Computed values

Task: estimate the DFT-LDA result for HfNbN2 (C2/m) (R-3m order) (remark: doubtful: it includes the strain energy of another functional's geometry).
Answer: energy relative to the Cm order -0.476 meV/atom

Q: What does RPBE give for Li3PSeS3 (Amm2, No. 38) (remark: doubtful: it includes the strain energy of another functional's geometry)?
A: The energy relative to the Cm order is 2.073 meV/atom.

Q: What does HSE06 hybrid DFT give for GeSiN2O (P1, No. 1) (52% unlike-species pairs, P1 ordering) (remark: doubtful: it includes the strain energy of another functional's geometry)?
A: The energy relative to the Cm order is -1.094 meV/atom.

Task: estimate the PBE+D3 result for GaAl2P3 (Cmc21) (Cmc21 order with 33% unlike pairs) (remark: doubtful: it includes the strain energy of another functional's geometry).
Answer: energy relative to the Cm order -0.401 meV/atom